{"formula": "Li3Cd2In3", "sg": "Immm", "case": "(114) surface", "xc": "r²SCAN+rVV10", "work function Φ [eV]": 3.99}
{"formula": "Th6NiC4", "sg": "Cmcm", "xc": "r2SCAN", "minimum over directions of the r2SCAN phonon-limited resistivity ρ at 300 K [uOhm cm]": 76.63}
{"formula": "In₂MgO₆Sn", "sg": "R3, rhombohedral", "case": "carriers: holes", "xc": "PBEsol, with the gap widened to HSE06's", "ion-clamped dielectric constant (Eg increased to the HSE06 value)": 3.9, "static relative permittivity εr with the bandgap opened to match HSE06": 11.6}
{"formula": "spinel ZnIn2O4", "sg": "Fd-3m", "xc": "MPB, on r²SCAN with the gap of HSE06", "minimum pitch between two waveguides at 633 nm [nm]": 1148}
{"formula": "S₃TeZn₄", "sg": "Pmn2₁, orthorhombic", "xc": "strained cells' stresses (r²SCAN+rVV10)", "longitudinal (P-wave) modulus fed into AMSET [GPa]": 114}
{"formula": "O₇P₂Sb", "sg": "P2₁/c, monoclinic", "xc": "r2SCAN", "high-frequency relative permittivity": 2.95, "lowest optical phonon frequency ω_opt(Γ) [cm-1]": 33, "max. Gamma-point phonon frequency (incl. LO/TO splitting) [cm-1]": 1285, "lowest polar transverse optical phonon frequency ωTO [cm-1]": 85, "static birefringence Δn(0)": 0.368}
{"formula": "In₂P₄SnZn", "sg": "I4̄2m, tetragonal", "xc": "r²SCAN's bands fitted to HSE06's (with spin-orbit coupling)", "band gap used in the calculation (HSE06 with spin-orbit coupling) [eV]": 1.44}
{"formula": "Ga₄GeSb₂Se", "sg": "I4̄2m, tetragonal", "xc": "strained cells' levels (r²SCAN, without spin-orbit coupling)", "CBM deformation potential E_def [eV]": 5.4}
{"formula": "ZnPo", "sg": "F-43m", "xc": "r2SCAN", "mass density [g/cm3]": 7.20, "ΔE vs. competing phases [meV per atom]": -304, "cohesive energy per atom [eV per atom]": 2.14, "lab value": "density = 7.2 g/cm³ (sphalerite)"}
{"formula": "Hg₃O₈V₂", "sg": "Cmce, orthorhombic", "xc": "HSE06", "calculated min. direct gap [eV]": 3.43, "mass density [g/cm3]": 6.65, "ΔE vs. competing phases [meV per atom]": 1}
{"formula": "Ge₆Ho₄Ir₇", "sg": "Im3̄m, cubic", "xc": "r2SCAN", "minimum over directions of the r2SCAN phonon-limited resistivity ρ at 300 K [uOhm cm]": 41.64}
{"formula": "Cu₂MgSiTe₄", "sg": "I4̄2m, tetragonal", "xc": "r²SCAN's bands fitted to HSE06's (with spin-orbit coupling)", "band gap used in the calculation (HSE06 with spin-orbit coupling) [eV]": 1.37}
{"formula": "BiO₄Sb", "sg": "P1̄, triclinic", "xc": "DD-RSH-CAM with spin-orbit coupling", "calculated energy by which the lowest direct gap exceeds the band gap with the DD-RSH-CAM functional [eV]": 0.06}
{"formula": "CaCl₂O₂Pb₂", "sg": "C2/m, monoclinic", "xc": "optB86b-vdW", "atomic volume [Å³/atom]": 22.6}
{"formula": "HgS₂Zr", "sg": "R3̄m, rhombohedral", "xc": "r²SCAN+rVV10", "mass density [g/cm3]": 5.99, "ΔE vs. competing phases [meV per atom]": 36, "cohesive energy per atom [eV per atom]": 4.51}
{"formula": "GeIr₂Sr₂", "sg": "Immm, orthorhombic", "xc": "Meep, on r²SCAN", "dense L/S contrast of the mask [%]": 96.1, "mask ΔBF between two pitches [nm]": 7.6}